We ran r2SCAN shifted to the HSE06 gap on K3VO3S in P21/m and found that its photon energy hν at the 1 per micron onset of direct absorption is 4.40 eV, its computed absorption onset relative to the band gap is 0.06 eV, its photon energy hν at the 10 per micron onset of direct absorption is 4.45 eV, its direct absorption coefficient at 589 nm is 0.00 per μm and its ideal solar conversion efficiency of a 0.5 micron thick PV cell without phonon-assisted absorption is 0.0 %.
We ran r²SCAN on ScNiGe in Pnma, #62 and found that its enthalpy of formation is -0.8 eV/atom.
When CaV₄O₈ in C2/m, #12 is calculated with r2SCAN+U, the EFG Vzz (Ca) is -3.55 ×10²¹ V/m², the asymmetry parameter η of the Ca EFG tensor is 0.19, the absolute value of the nuclear quadrupole coupling constant of calcium is 3.50 MHz and the max. NQR freq. (Ca) is 0.748 MHz.
We ran r2SCAN+rVV10 on LiCuIn₂Se₄ in I-4, #82 and found that its enthalpy of formation is -0.8 eV/atom.
We ran r2SCAN+rVV10 on In2GaAlS4 in I-4 and found that its ab-plane hole mass is 0.67 m₀ and its hole effective mass along the c axis is 0.41 m₀.
When La₂FeN₃ in Immm, #71 is calculated with r²SCAN, the electron DOS mass mde is 1.5 m₀, the conduction band effective density of states Nc at 300 K is 4.4e+19 cm⁻³, the spacing of the two lowest conduction bands in the spin channel of the CBM is 0.18 eV, the hole effective mass is 1.4 m₀, the hole DOS mass mdh is 3.4 m₀ and the Nv at 300 K is 1.6e+20 cm⁻³.
We ran r²SCAN on Sr₂Au₃In₂ in Cmcm, #63 and found that its unscreened Drude plasma frequency ħω_p is 3.54 eV, its lowest unscreened intraband plasma energy over electric-field directions is 3.13 eV, its lowest plasmon energy is 10.14 eV, its plasmonic FOM (−Re ε/Im ε) at 633 nm is 0.39, its absorptance averaged over the solar spectrum in the opaque limit is 39 % and its visible light transmittance of a 10 nm film is 33 %.
We ran r²SCAN on Th₃Ni₅ in P-62m, #189 and found that its unscreened Drude plasma frequency ħω_p is 3.53 eV, its lowest unscreened intraband plasma energy over electric-field directions is 3.18 eV, its lowest plasmon energy is 13.50 eV, its absorptance averaged over the solar spectrum in the opaque limit is 41 %, its visible light transmittance of a 10 nm film is 18 % and its width of the hyperbolic region is 0.00 eV.
When La₂NiRh in P2₁/m, #11 is calculated with r²SCAN, the Rh 4d electron count per atom (filled states) is 8.4 and the EF-referenced center of mass of the occupied Rh 4d partial DOS is -2.48 eV.
We ran r2SCAN+rVV10 on Cs₂NaRhCl₆ in Fm-3m, #225 and found that its splitting of the top two valence bands is 0.00 eV.
We ran r2SCAN+rVV10 shifted to the HSE06 gap on C8H20Cl4O6Tc in Fdd2 and found that its refractive index for 589 nm light polarised parallel to the a-axis is 1.77, its refractive index nb at 589 nm is 1.74 and its refractive index nc at 589 nm is 1.69.
When Cs₂LiV₃F₁₂ in R-3, #148 is calculated with r2SCAN+U, the V magnetic moment is 1.51 μB.
We ran r2SCAN+rVV10 on K₂TiAt₆ in Fm-3m, #225 and found that its enthalpy of formation is -1.0 eV/atom.
When Cm2Br3 in C2/m is calculated with r2SCAN+rVV10 shifted to the HSE06 gap, the long-wavelength limit of the optical refractive index n∞ is 2.80, the high-frequency dielectric constant ε∞ is 7.86, the RI at 589 nm is 2.63, the zero-frequency electronic birefringence Δn(0) is 0.388, the birefringence Δn at 589 nm is 0.289 and the photon energy hν at the 1 per micron onset of direct absorption is 1.20 eV.
When Ag(O2)F in C2221 is calculated with r2SCAN shifted to the HSE06 gap, the long-wavelength limit of the optical refractive index n∞ is 2.10, the high-frequency dielectric constant ε∞ is 4.40, the RI at 589 nm is 2.51, the zero-frequency electronic birefringence Δn(0) is 0.580, the birefringence Δn at 589 nm is 0.853 and the photon energy hν at the 1 per micron onset of direct absorption is 2.43 eV.
When Ba₃Pd₄As₄ in C2/m, #12 is calculated with r²SCAN, the absorption cross section per unit volume of a small sphere in water from 400 to 700 nm is 20 μm²/μm³ and the absorption cross section per unit volume of a small sphere in water from 700 to 1350 nm is 9.3 μm²/μm³.
When Na₂LiCeBr₆ in P2₁/c, #14 is calculated with r2SCAN+U, the enthalpy of formation is -1.9 eV/atom.
When Ca₂ScInO₅ in Cmc2₁, #36 is calculated with r²SCAN, the elastic shear modulus is 37.0 GPa, the Young's modulus is 96.6 GPa, the Poisson ratio is 0.30, the density is 4.38 g/cm3, the bulk modulus of elasticity is 57.5 GPa and the universal anisotropy is 3.5.
We ran r²SCAN on iron monoaluminide in P2₁/m, #11 and found that its enthalpy of formation is -0.2 eV/atom. In the lab, FeAl (Pm-3m) shows a formation enthalpy of -51.1 kJ/mol, or -0.265 eV/atom (298 K).
When NbFeCo in Imma, #74 is calculated with r²SCAN, the real part of the dielectric function at 633 nm is 1.3 and the imaginary part of the dielectric constant at a wavelength of 633 nm is 31.
We ran r²SCAN on Tl2UF8 in I4/mmm and found that its electron effective mass in the ab plane is 47 m₀ and its electron effective mass me* along the c direction is 24 m₀.
We ran r²SCAN on Zr₂V₃Mo in R-3m, #166 (remark: metallic, and in good metals electrons carry most of the heat) and found that its B/G is 3.99, its longitudinal speed of sound is 5.16 km/s, its transverse speed of sound is 2.24 km/s, its average acoustic velocity is 2.53 km/s, its Debye temperature TD is 292 K and its κph,min is 0.81 W/(m·K).
We ran r2SCAN+rVV10 on BiPaS4 in P2/m and found that its electron band mass is 2.70 m₀.
We ran r²SCAN on Tb₂RuGe₂ in C2/m, #12 and found that its ρλ along the worst axis is 44.5 ×10⁻¹⁶ Ω m².